DFT results

compound, case, functional, remark, result
bixbyite diindium trioxide, Asᵢ defect, DD-RSH-CAM, -, distance between As and its nearest neighbor O in the +5 charge state 1.81 Å; distance between As and its nearest neighbor O in the +3 charge state 1.76 Å
"freestanding ZrO₂ membrane with (010) faces and 6 cation layers, derived from the monoclinic P21/c polymorph", "4 H₂O(ads) per side per cell, cell area 27 Å²", r2SCAN+rVV10, not checked against measurements, average metal–oxygen bond distance for surface O bonded to 3 cations 2.11 Å; mean Bader charge of 3-coordinate oxygen at the surface -1.32 e; mean metal–ligand bond length of surface OH species attached to 1 metal centre 2.10 Å; net Bader charge averaged over surface OH units each bonded to 1 metal ion -0.68 e; mean cation–OH bond distance for 2-fold coordinated OH at the surface 2.16 Å; average Bader charge of surface OH bonded to 2 cations -0.68 e
amorphous InGaZnO4 (cooled at 270 K/ps), "O atom (bonded to 3 In; 3.22 Å from the defect) at an O vacancy holding one H (charge +1; as H on metal; the missing O was bonded to 1 In and 3 Zn; nearest metals Zn at 1.9 Å, Zn at 2.3 Å, In at 2.6 Å, Zn at 2.9 Å and Ga at 3.2 Å)", DFT-r2SCAN, such values missed their lab check; a learned potential made the glass; includes a lasting rearrangement of the glass, ¹⁷O quadrupole coupling C_Q (eQV_zz/h) 5.50 MHz; EFG tensor asymmetry 0.56
amorphous In-Ga-Zn oxide (In:Ga:Zn = 1:2:1), "Zn atom (bonded to 4 O; 3.71 Å from the defect) at an O vacancy holding two H (charge +2; as one H on metal and a hydroxyl; the missing O was bonded to 1 In, 2 Ga and 1 Zn; nearest metals Ga at 1.7 Å, Ga at 2.2 Å, In at 2.4 Å, Zn at 2.5 Å and Zn at 3.6 Å)", HSE06 on r2SCAN geometries, such values missed their lab check; a learned potential made the glass, ⁶⁷Zn NQCC (C_Q) 17.7 MHz
Ga_Pd in Pd(111) (site depth 2.3 Å), -, rev-vdW-DF2, -, h_Ga above the clean-surface top atomic plane -2.20 Å; distance of Ga from the ideal lattice position 0.06 Å; shortest Ga–Pd distance 2.68 Å; QTAIM charge of Ga 0.74 e; maximum host-atom displacement Δr_max 0.04 Å
amorphous Al2O3 with 7.2 OH per nm², "inhibitor layer of CF3C2H4SH (bound by CF3C2H4SH + OH* → C3H4SF3* + H2O), 1.11 nm² cell", HSE06-D3(BJ)//r2SCAN+rVV10, r2SCAN+rVV10 missed its lab check on layers' densities and losses; one patch of a glass that a learned potential made; the full layer is unfavourable at 200 °C and 100 Pa; the slab has a lower form, reaction energy per newly adsorbed molecule as the surface density rises from 1.8 to 2.7 molecules/nm² -0.03 eV; reaction energy per newly adsorbed molecule as the surface density rises from 2.7 to 3.6 molecules/nm² 0.28 eV
the reaction COH* → OH* + C* on Ru(0001), -, harmonic transition-state theory on RPBE//rev-vdW-DF2, -, "log₁₀ of the forward rate constant kf (s⁻¹) at 200 °C -0.5; log₁₀ of the forward rate constant kf (s⁻¹) at 300 °C 1.7; log₁₀ of the forward rate constant kf (s⁻¹) at 400 °C 3.3; log10(k_rev/s⁻¹) at 300 °C, per site at unit coverages 2.1"
free-standing brookite TiO₂ nanosheet with (111) faces and 4 cation layers, "clean slab, indexed to a 9.2 × 5.4 × 5.1 Å bulk cell", r2SCAN+rVV10, not checked against measurements, "mean interplanar spacing of cation planes 1 and 2 over both film surfaces, indexed from each surface inwards 3.443 Å; mean interplanar spacing of cation planes 2 and 3 over both film surfaces, indexed from each surface inwards 3.477 Å"